Simulation summary

BEEF-vdW against the same mixture run on KLiBe2H6 (space group C2, monoclinic), compare: mixture finished: E(compound) − E(competing-phase mixture) in BEEF-vdW = -12 meV atom⁻¹
BEEF-vdW against the same mixture run on zinc-blende copper monobromide, compare: mixture (remark: relaxed again to a volume 11% larger than its try's) finished: E(compound) − E(competing-phase mixture) in BEEF-vdW = 42 meV atom⁻¹
BEEF-vdW against the same mixture run on AgCoCl3 (space group R-3c), compare: mixture finished: E(compound) − E(competing-phase mixture) in BEEF-vdW = 47 meV atom⁻¹
BEEF-vdW against the same mixture run on strontium thorate (space group R3c, rhombohedral), compare: mixture finished: E(compound) − E(competing-phase mixture) in BEEF-vdW = 48 meV atom⁻¹
BEEF-vdW against the same mixture run on LiCu2Sn (space group P63/mmc, hexagonal), compare: mixture finished: E(compound) − E(competing-phase mixture) in BEEF-vdW = 1 meV atom⁻¹
BEEF-vdW against the same mixture run on Mg3BN3 (space group P63/m), compare: mixture finished: E(compound) − E(competing-phase mixture) in BEEF-vdW = 56 meV atom⁻¹
BEEF-vdW against the same mixture run on ZrOs2Si2 (space group I4/mmm, tetragonal), compare: mixture finished: E(compound) − E(competing-phase mixture) in BEEF-vdW = 69 meV atom⁻¹
BEEF-vdW against the same mixture run on Hf2NbB4N (space group P63/mmc), compare: mixture finished: E(compound) − E(competing-phase mixture) in BEEF-vdW = 18 meV atom⁻¹
BEEF-vdW against the same mixture run on Li3SmTl4 (space group Cmcm, orthorhombic), compare: mixture finished: E(compound) − E(competing-phase mixture) in BEEF-vdW = 8 meV atom⁻¹
BEEF-vdW against the same mixture run on Mg2RhH6 (space group Fm-3m, cubic), compare: mixture finished: E(compound) − E(competing-phase mixture) in BEEF-vdW = 89 meV atom⁻¹
BEEF-vdW against the same mixture run on BaPa2O6 (space group P4/mmm, tetragonal), compare: mixture finished: E(compound) − E(competing-phase mixture) in BEEF-vdW = -1 meV atom⁻¹
BEEF-vdW against the same mixture run on LiBe5H11 (space group C2221), compare: mixture finished: E(compound) − E(competing-phase mixture) in BEEF-vdW = 12 meV atom⁻¹
BEEF-vdW against the same mixture run on BePdF6 (space group C2), compare: mixture finished: E(compound) − E(competing-phase mixture) in BEEF-vdW = 55 meV atom⁻¹
BEEF-vdW against the same mixture run on Cu2ZnB2S5 (space group P1, triclinic), compare: mixture finished: E(compound) − E(competing-phase mixture) in BEEF-vdW = 36 meV atom⁻¹
BEEF-vdW against the same mixture run on Ta2TcN2 (space group I4/mmm, tetragonal), compare: mixture finished: E(compound) − E(competing-phase mixture) in BEEF-vdW = 2 meV atom⁻¹